Computed values

When Al6CuCo [P-6m2] (at 2.5 GPa) is calculated with PET-MAD-S 1.6 (machine-learned potential), the volume per atom is 14 A^3/atom.